Computed values

Crystal & Case & Method & Remark & E_seg vs. substitutional solute in bulk NiAl (E_seg < 0: segregation favored) [eV] \\
\hline
W substituting for Al at the Σ7 (321)[-111] symmetric tilt grain boundary in CsCl-type NiAl & substituting on the most compressed Al site, one solute atom per 0.92 nm² & r2SCAN meta-GGA & not checked against measurements & 0.16 \\